Simulation summary

| Crystal | Symmetry | System | Method | Thermopower at 300 K for hole doping of 10²⁰ cm⁻³ within the constant scattering time approximation [uV/K] | Hole conductivity effective mass m*_c (p = 10²⁰ cm⁻³, T = 300 K) [m0] | N_v*K* for holes (p = 10²⁰ cm⁻³, T = 300 K) | Maximum p-type power factor at 300 K (τ = 10 fs) [μW/(cm K²)] | Maximum p-type power factor along the best axis at 300 K (τ = 10 fs) [μW/(cm K²)] | Ratio of the maximum p-type power factor along the best axis to the worst-axis power factor at the same carrier concentration and 300 K |
|---|---|---|---|---|---|---|---|---|---|
| trigonal HfAl4C4 | P-3m1, trigonal | temperature: 300, bands: hse06, doping: 20 | Boltzmann transport at a constant relaxation time (r²SCAN's bands fitted to HSE06's, with spin-orbit coupling) | 237 | 1.46 | 2.7 | 14.3 | 16.3 | 1.6 |